First-principles data

When an N atom (in C8H18N2W; bonded to C and W; one of 2 alike) of the adsorbed product of the step O-H* + O-W(NtBu)2(NMe2)* → (O)2W(NtBu)2* + HNMe2 (earlier: W(NtBu)2(NMe2)2 binds at O-H and loses NMe2 as HNMe2) on amorphous SiO2 with 4.1 OH groups/nm² (surface coverage 0.69 nm⁻²) is calculated with HSE06 ΔSCF on r2SCAN+rVV10 geometries (remark: not checked against measurements; one small patch, and a learned potential made the glass; the surface is metastable, as it has a lower form; the product may have lower forms), the core-level N 1s binding-energy shift (relative to N bonded to C and W in gaseous W(NtBu)2(NMe2)2) is 0.89 eV. When the vacancy-magnesium pair (V_N–Mg_Si) in beta-Si3N4 (charge -1, on the N site with 3 Si at 1.73 Å, atom: N with 2 Si at 1.65 to 1.66 Å and 1 Mg at 1.94 Å, 1.9 Å from the defect) is calculated with PBEsol ΔSCF on r2SCAN geometries (remark: such values missed their lab check), the N 1s core-level shift relative to the same site in the perfect crystal is -2.06 eV and the ΔE_B(N 1s) relative to the perfect-crystal N site average is -1.96 eV. When the nitrogen-silicon pair (N_i–Si_Hf) in monoclinic HfO2 (space group P21/c, #14) (charge +3, atom: N with 3 O at 1.37 to 1.44 Å, 1 Si at 1.87 Å and 1 Hf at 2.76 Å, part of the defect) is calculated with HSE06 ΔSCF on r2SCAN geometries (remark: such values missed their lab check), the N 1s core-level binding energy shift relative to substitutional N on the O site in charge state -1 is 10.76 eV.